H at an interstitial site paired with Cl substituting for O in m-ZrO₂ (charge -1, at a 3-fold site of O, C1 symmetry, local vibrational mode: the highest of 3) was studied in r²SCAN, where its deuterium isotopic shift Δν in the harmonic approximation (D substituted for the defect H) equals -440.7 cm-1 and its harmonic H/D frequency ratio with the defect's H replaced by D equals 1.400.
Within ωB97M-V/SMD//B3LYP-D4 with 12 explicit outer waters, the aqueous half-reaction [WOCl2(OH)(H2O)2] + H⁺ + e⁻ ⇌ [WCl2(OH)2(H2O)2] (remark: the method's mean absolute error on like measurements is 0.19 V) is found to have a standard half-cell reduction potential versus SHE of -0.46 V.
Within r2SCAN on HSE06 geometries, As on Ge's site next to a vacancy of O in rutile GeO2 (space group P42/mnm) (charge 0, spin 1/2, about Cs symmetry, nucleus: O with 2 Ge at 1.83 to 1.92 Å and 1 As at 1.97 Å, 1.92 Å from the atom with the most spin) (remark: this charge is never the stable one) is found to have an oxygen-17 quadrupole coupling constant (QCC) of 7.27 MHz and a Voronoi spin population of the atom of 0.084 electrons.
An ordered monolayer of the alkyne C10H18 (R-C≡CH → RCC* + ½ H2, R = octyl) on adsorbate-free Ta(110) surface (coverage 3.72 molecules nm⁻², 2 per surface cell) was studied in rev-vdW-DF2, where its gauche defect count of the molecular tails equals 0 per cell, its average number of bonds to the surface equals 6 per molecule and its average length of the bonds between the molecule's carbon and surface tantalum equals 2.23 Å.
Within ωB97X-D3(BJ), the gas-phase protolysis Hf(OH)3F + H2O → Hf(OH)4 + HF is found to have a ΔrS(298 K, 1 bar) of 5.5 J/(mol K) and a change in zero-point energy on reaction of -7.1 kJ mol⁻¹.
W substituting for Al in wurtzite AlN (space group P6₃mc, No. 186) (charge +2, spin 1/2, about Cs symmetry, nucleus: W with 4 N at 1.90 to 1.96 Å, part of the defect and with the most spin) was studied in HSE (remark: transition-metal guests' couplings missed their lab check; the orbital term is left out, and may be large; the isotropic part lacks core polarization; in a test radical the isotropic part was over 25% off the all-electron value), where its axial hyperfine parameter b for ¹⁸³W (with A∥ = a + 2b) equals 27.1 MHz.
An O atom (bonded to 1 Hf at 2.04 Å and 2 Zr at 2.15 to 2.16 Å; 3.3 Å from the defect's centre; 3.6 Å into the orthorhombic Hf0.5Zr0.5O2 from the electrode's outer plane that the polarization points towards) at an O vacancy (2.0 Å into the orthorhombic Hf0.5Zr0.5O2 from the electrode's outer plane that the polarization points towards) in a stack of orthorhombic Hf0.5Zr0.5O2 between W(001) electrodes was studied in LAK ΔSCF on r2SCAN geometries (remark: atoms' shifts narrowly missed their lab check; one small model of the interface; the oxide's binding energies are probably too high), where its O 1s CEBE (zero at EF, scale calibrated to one measured line) equals 530.71 eV.
dissociation of adsorbed HCOOH into adsorbed HCO and OH on Ru(101̄5) with 1.8 cyclopentadienyl (Cp) per nm² already adsorbed (slab area 1.69 × 10⁻¹⁴ cm² per cell) was studied in r2SCAN+rVV10//rev-vdW-DF2 (remark: not checked against measurements), where its energy change of the surface reaction, each species adsorbed on its own equals -1.32 eV.
The etch step (*O)(*Si)(*SiF)SiF + F(g) → (*O)(*Si)SiF2 + *SiF• (F• breaking the Si-Si dimer bond; O inserted in one of its back bonds) on (2×1) Si(100) with F on every dimer atom, one each (periodic surface cell, 1.18 nm² in area) was studied in RPBE//r2SCAN+rVV10 (remark: not checked against measurements), where its energy of reaction, separated reactants to product equals -3.85 eV.
Within r²SCAN, Sc substituting for Si paired with F substituting for C in 4H-SiC (4H polytype, charge -1, C1 symmetry, atom: the defect's F, with 1 Si and 1 Sc as neighbours) is found to have a valence angle ∠(Si–F–Sc) of 136 deg.
An O atom (bonded to 3 Ga; 2.43 Å from the defect) at interstitial H (charge -1; as H on metal; nearest metals Ga at 1.6 Å, Ga at 2.3 Å, Ga at 2.4 Å, Ga at 2.8 Å and Ga at 3.0 Å) in non-crystalline In-Ga oxide of metal composition In:Ga = 1:5 was studied in HSE06 on r2SCAN geometries (remark: such values missed their lab check; a learned potential made the glass; usually not the lowest form at this charge), where its ¹⁷O quadrupole coupling constant (C_Q) equals 5.92 MHz.
Within PBE0-D3(BJ)/SMD//B3LYP-D4 with no outer waters, the aqueous conversion of [Zr(OH)₄(H₂O)₂] and C₆H₉N₃O₂ into [Zr(C₆H₈N₃O₂)(OH)₃] with elimination of 3 H₂O (ligand, in any protonation state: L-histidinate) (remark: not checked against measurements, and ωB97M-V/SMD's mean absolute error on binding constants is 9.3 log units) is found to have a log10 equilibrium constant (25 °C) of 11.0.